Simulation summary

gaseous Mg(OH)(Me-amd), name: (N,N'-dimethylacetamidinato)(hydroxo)magnesium by G0W0@ωB97X-D3(BJ)//ωB97X-D3(BJ) (remark: not checked against measurements) => negative of the energy of occupied level 14 relative to vacuum, counted from the highest, degenerate levels grouped 21.3 eV, negative of the energy of occupied level 15 relative to vacuum, counted from the highest, degenerate levels grouped 23.0 eV, negative of the energy of occupied level 16 relative to vacuum, counted from the highest, degenerate levels grouped 23.8 eV, negative of the energy of occupied level 17 relative to vacuum, counted from the highest, degenerate levels grouped 26.5 eV, negative of the energy of occupied level 18 relative to vacuum, counted from the highest, degenerate levels grouped 28.5 eV, negative of the energy of occupied level 19 relative to vacuum, counted from the highest, degenerate levels grouped 29.1 eV
β-PbF2(111) surface, reaction PbH2* → Pb vacancy + PbH2(g) at a top Pb atom (originally bonded to 7 F), 1.35 nm^2 surface supercell by r²SCAN+rVV10 (remark: not checked against measurements; a state may be metastable; may include a rearrangement of the surface; the vacancy's form may be peculiar to r2SCAN+rVV10) => etch product desorption energy 1.77 eV
amorphous indium gallium zinc oxide with an atomic ratio of In:Ga:Zn = 4:1:1, O atom (bonded to 3 In and 1 Ga; 3.62 Å from the defect) at an O vacancy (charge 0; the missing O was bonded to 3 In and 1 Zn; nearest metals In at 1.9 Å, In at 2.2 Å, Zn at 2.5 Å, In at 2.6 Å and Ga at 3.2 Å) by DFT-r2SCAN (remark: such values missed their lab check; a learned potential made the glass) => NQCC C_Q for ¹⁷O 2.67 MHz, EFG asymmetry parameter η 0.23
β-gallium oxide (space group C2/m), S–Mg defect pair (S(O)–Mg(Ga)), charge 0, spin 1/2, on the O site with 3 Ga at a mean 1.91 Å and the Ga site with 6 O at a mean 2.00 Å, about C1 symmetry, nucleus: O with 3 Ga at 1.86 to 2.03 Å and 1 Mg at 2.14 Å, 2.98 Å from the atom with the most spin by PBEsol on HSE06 geometries (remark: this charge is never the stable one; the sign means little, as η is near 1) => quadrupolar coupling constant χ of oxygen-17 3.13 MHz
isolated Mn adatom on Cu(110) by transition-state theory on PBEsol with r²SCAN+rVV10's prefactor (remark: the same calculation in r2SCAN+rVV10 missed its lab check on barriers) => rate constant k_hop(25 °C) per path, easiest direction 3.2e+09 s⁻¹, rate constant k_hop(100 °C) per path, easiest direction 1.1e+10 s⁻¹, rate constant k_hop(250 °C) per path, easiest direction 5e+10 s⁻¹
amorphous indium gallium zinc oxide with an atomic ratio of In:Ga:Zn = 1:2:1, O atom (bonded to 2 Ga and 1 Zn; to 3 Ga without the defect; 2.60 Å from the defect) at an O vacancy with one H 2.4 Å away (charge -1; as H on metal; the missing O was bonded to 3 Ga; the metals nearest to the vacant site are Ga at 1.4 Å, Zn at 2.0 Å, Ga at 2.3 Å, Zn at 3.0 Å and Ga at 3.2 Å) by HSE06 on r²SCAN geometries (remark: such values missed their lab check; a learned potential made the glass; metals trap two of the electrons, and in HSE06 such forms are almost never as stable as charge +1) => NQCC C_Q for ¹⁷O 4.59 MHz
α-cristobalite SiO2(101) at a single-silanol coverage of 4.9 groups/nm², etch step (*O)2SnF2 + HF(g) + H2O(g) → (*O)SnF3···*OH + H2O(g) (HF adding across the Sn-O back bond, with H2O as the proton's relay; once the site has reacted with 1 HF; Sn in place of the reacting Si atom; the site also has a dative bond to *OH), supercell cross-section 1.63 nm² by r²SCAN+rVV10 => vibrational zero-point term in the energy of co-adsorption of both unreacted molecules 0.20 eV
diamond-cubic germanium (space group Fd-3m), interstitial Ti atom (Ti(i)), at the measured lattice, charge +1, spin 3/2, about Td symmetry, nucleus: Ge with 4 Ge at 2.44 to 2.52 Å and 1 Ti at 2.88 Å, 2.88 Å from the atom with the most spin, mean of 6 alike by PBEsol on HSE06 geometries => local spin population from Voronoi analysis 0.100 electrons
monoclinic Hf0.5Zr0.5O2 (P21/c), -1% biaxial strain relative to the polar phase's (011) plane, lowest-energy orientation for this phase, one Hf16Zr16O64 SQS cell by r²SCAN+rVV10 => mean Hf bond length 2.131 Å, mean Zr bond length 2.144 Å
hydroxylated alpha-phase Al2O3 (1-102) carrying terminal OH at 4.1 nm⁻² and bridging OH at 4.1 nm⁻², ordered monolayer of the aminosilane C8H21NSi (O-H* + R-SiMe2(NMe2) → O-SiMe2R* + HNMe2, R = butyl), 2.05 molecules/nm², 1 per cell by rev-vdW-DF2 => number of gauche dihedrals in the tail chains 0 per cell, average number of bonds formed with the substrate 1 per molecule, adsorbate–substrate bond distance r(Si–O) 1.66 Å
wurtzite gallium nitride (space group P63mc), vacancy–P defect pair (V(N)–P(N)), overall spin moment 0 μB when the defect charge is +1, 1 μB when it is 0, metastable arrangement when it is +1 by HISS (remark: such values missed their lab check) => emission linewidth at 0 K for hole capture by the 0 charge state 0.41 eV
a free-standing (010) film of 6 cation layers cut from polar orthorhombic (Pca21) ZrO2, polar axis c, at -3% biaxial strain, bare by PBEsol on r²SCAN+rVV10 geometries (remark: not checked against measurements; it may have no barrier to the lower form; only metastable) => surface formation energy (mean of both faces, relative to the equally strained crystal) 1.80 J/m², energy relative to the unstrained bulk monoclinic (P21/c) phase 586.6 meV per cation, absolute electrostatic potential energy difference between the vacuum regions on either side of the slab 0.03 eV
non-crystalline Ga-Zn oxide of metal composition Ga:Zn = 5:1, O atom (bonded to 3 Ga at 1.83 to 1.98 Å) (the lower in coupling of 2 such), quenched, defect-free, sample ID 7 by DFT-r2SCAN (remark: such values missed their lab check; a learned potential made the glass) => NQCC C_Q for ¹⁷O 5.25 MHz, EFG asymmetry parameter η 0.27
interstitial Cl near the interface of HfO2/SiO2 on Si(001) (model 2), 1.7 Å into the amorphous SiO2 from interface 4, the lower (001) face of Si against SiO2, bonded to 1 Si at charge +1, bonded to 1 Hf + 1 Si at charge -1, Fermi level at the VBM of Si, against Cl2 molecules by DFT-HSE06 (remark: one site in one model; its rebonding leaves an atom further out short of a bond; not checked against measurements) => formation energy, charge state 0 -0.61 eV
beta-silicon nitride, interstitial Ir atom (Ir(i)), q = +1, S = 1, approximate S6 symmetry by DD-PBE0 on HSE06 geometries => sum of Ir atomic spin populations 1.57 electrons, sum of N atomic spin populations 0.43 electrons, sum of Si atomic spin populations 0.00 electrons
diamond cubic Si (space group Fd-3m), In on Si's site next to Pt on Si's site, in its lowest form at each charge by DFT-HSE06 => ε(+/0) − Ev 0.42 eV, pressure coefficient of ε(+1/0) − EV 0 meV/GPa, rate of change with pressure of EC − ET for the (+1/0) level -18 meV/GPa
aqueous AlF2(H2O)-NHAl(OH)2(H2O) + HF2⁻ reaction (Al–N cleavage, AlN cluster model), explicit solvation by 3 further H2O, 1 mol dm⁻³ etchant, mechanism in which the metal first coordinates the new ligand by PBE0-D3(BJ)/SMD//B3LYP-D4 (remark: this method missed its lab check; the change with temperature is unreliable; the metal has fewer neighbors than in many solids, so may react far more easily than its film; the metal may hold too few waters; ωB97M-V's barriers on metals are below measured ones; forms with a further bridge, which can be much lower, were left out) => decadic logarithm of the Eyring–Polanyi rate per bond in s⁻¹ at 80 °C with etchant at 1 mol dm⁻³ 7.7
first saddle point along the Si–N bond-breaking path for Si(OH)3-NHSi(CH3)3 (SiCN cluster model) + HF + H3O⁺ in water, 3 further explicit waters, etchant at 1 mol/L, its parts already together, associative path; at this point: Si-F forms by B3LYP-D4/C-PCM => silicon–nitrogen separation along the bond to the leaving group 1.847 Å, imaginary frequency (absolute value) 184 cm-1, forming Si–F bond distance 2.340 Å, attack angle relative to the bond to the leaving group 172 deg
single Sc-for-Pt substitution 1.0 Å under the terminating Si plane of PtSi(011), axis convention b < a < c, Sc relaxes away from the substitutional site by BEEF-vdW on rescaled rev-vdW-DF2 geometries (remark: the same calculation in rev-vdW-DF2 missed its lab check on pure metals) => Sc_Pt defect formation energy with chemical potentials from solid Sc and solid Pt -0.04 eV, energy change on moving the impurity to this site from an equivalent site 4.0 Å below the surface -0.39 eV
non-crystalline In-Zn oxide of metal composition In:Zn = 1:1, In atom (neighbours O at 2.07, 2.07, 2.07 and 2.13 Å; nearest metal Zn at 3.22 Å; 2.13 Å from the defect) at an O vacancy (charge +2; the missing O was bonded to 2 In and 2 Zn; nearest metals In at 2.1 Å, In at 2.2 Å, Zn at 2.4 Å, Zn at 2.7 Å and Zn at 3.3 Å) by HSE06 ΔSCF on r²SCAN geometries (remark: not checked against measurements; a learned potential made the glass; without the cell's charged background, about 0.2 eV higher per unit of positive charge) => ΔBE(In 3d) relative to the In mean in the defect-free film 0.34 eV
amorphous indium gallium zinc oxide with an atomic ratio of In:Ga:Zn = 3:1:2, Zn atom (bonded to 4 O; 3.16 Å from the defect) at interstitial H (charge -1; as a hydroxyl; nearest metals Ga at 2.4 Å, Ga at 2.5 Å, In at 2.6 Å, In at 2.7 Å and Zn at 3.2 Å) by LAK on r²SCAN geometries (remark: such values missed their lab check; a learned potential made the glass; it may ionize in a larger cell; metals trap two of the electrons, and in HSE06 such forms are almost never as stable as charge +1) => nuclear quadrupole coupling constant C_Q of ⁶⁷Zn -16.3 MHz
bare Ru(0001), band of the skeletal bend at CH bonded to two C and Ru (mixed with the Ru-C stretch of CH bonded to two C and Ru; the lower in wavenumber of 2 such; one mode per cell) at the reacting site after the step C5H5* → C5H4* + H* (earlier: Cp is adsorbed alone), 1.0 nm² cell by DFT-PBEsol (remark: not checked against measurements; the product may have lower forms) => IR intensity per cell with the field normal to the surface 0.0 km/mol
reaction CoCp(CO)2* → Co(cyclo[CCHCHCHCH])(CO)2* + H* on Si-terminated CoSi2(111) precovered with 5.4 CH3 per nm², cell cross-section 1.49 nm^2 by harmonic transition-state theory on RPBE//rev-vdW-DF2 (remark: the surface itself rearranges; may be too fast, as any rise to the separated fragments isn't counted; the reactant is unbound in this method, so this means little) => lg(k_fwd/s⁻¹) at 200 °C 7.5, lg(k_fwd/s⁻¹) at 300 °C 8.9, lg(k_fwd/s⁻¹) at 400 °C 9.8
HZO (space group Pc), C–Al defect pair (C(O)–Al(Hf)), polar orthorhombic phase, Hf and Zr in alternate (001) planes, charge 0, at a 3-fold site of O, C1 symmetry, local vibrational mode: the 2nd highest of 2 by HSE06 at r²SCAN's lattice (remark: its lab check passed, but had no case like this; may lie within the host's longitudinal optical band) => harm. freq. 831 cm-1
amorphous indium gallium zinc oxide with an atomic ratio of In:Ga:Zn = 1:4:1, O atom (bonded to 1 In, 1 Ga and 1 Zn at 1.83 to 2.09 Å), quenched, defect-free, sample ID 5 by HSE06 on r²SCAN geometries (remark: such values missed their lab check; a learned potential made the glass) => NQCC C_Q for ¹⁷O 5.39 MHz
gaseous PMe2(tBu), name: (tert-butyl)dimethylphosphine by binary-encounter-Bethe (BEB) theory on G0W0 levels//ωB97X-D3(BJ) (remark: not checked against measurements) => total ionisation cross section σ_ion for 10 eV electrons 0.414 Å², total ionisation cross section σ_ion for 12 eV electrons 1.15 Å², total ionisation cross section σ_ion for 15 eV electrons 3.40 Å², total ionisation cross section σ_ion for 20 eV electrons 8.67 Å², total ionisation cross section σ_ion for 30 eV electrons 16.1 Å², total ionisation cross section σ_ion for 50 eV electrons 21.6 Å²
reaction Al(CH3)(Cp)* → Al(Cp)* + CH3* on Al/Rh-terminated RhAl(110) by harmonic transition-state theory on RPBE//rev-vdW-DF2 (remark: an adsorbate's ring lies on the surface, and has nearly left its metal) => lg(k_fwd/s⁻¹) at 200 °C 5.6, lg(k_fwd/s⁻¹) at 300 °C 7.0, lg(k_fwd/s⁻¹) at 400 °C 8.1
wurtzite aluminum nitride, Zr–O defect pair (Zr(Al)–O(N)), charge 0, spin 1, about Cs symmetry, nucleus: Al with 4 N at 1.87 to 1.91 Å, 2.9 Å from the atom with the most spin, mean of 2 alike by r²SCAN on HSE06 geometries (remark: the ground state is unsure) => ²⁷Al quadrupolar coupling constant -2.41 MHz, local spin population from Voronoi analysis 0.047 electrons
iridium (space group Fm-3m), Pd solute substituting for Ir at the edge dislocation with Burgers vector 1/2⟨110⟩, 1/2⟨110⟩(111) slip system, dislocation line along ⟨112⟩, one defect every 9.4 Å along the dislocation by DFT-PBEsol => nearest-neighbor distance of Pd in the bulk 2.73 Å, Löwdin partial charge of Pd in bulk material 0.24 e
an intermediate of the gas-phase oxidative addition RhH(PF3)3 + H2 → RhH3(PF3)3, singlet, with both the old and the new bonds by ωB97X-D3(BJ) => scissile H–H bond distance 0.86 Å, Mayer bond order of the hydrogen–hydrogen bond that breaks during the reaction 0.66, r_Rh–H (bond formed during the reaction) 1.79 Å, MBO of the Rh–H bond that forms in the reaction 0.34
PbZr0.5Ti0.5O3(001) thin-film capacitor (polar tetragonal P4mm phase) with TiC(001) electrodes at zero bias (short circuit), 17 cation planes thick, ending in (Zr,Ti)O2, ordered alloy, rock-salt TiC strained to fit the film, abrupt single-domain model by PBEsol on r²SCAN+rVV10 geometries (remark: not checked against measurements; the electrode is strained by up to 7.7%; carriers spilled into the film in r2SCAN+rVV10, so barriers and fields reflect a pinned band edge, not the interface) => out-of-plane electric field E_film (negative if opposed to the polarization P) -3.2 MV/cm
H_i defect in amorphous In-W-Zn oxide, cation ratio In:W:Zn = 3:1:2, mean over 3 sites with 2 In around the hydroxyl's O by DFT-HSE06 (remark: a learned potential made the glass; not checked against measurements) => lowest barrier for a single proton hop to another O in the +1 charge state 0.43 eV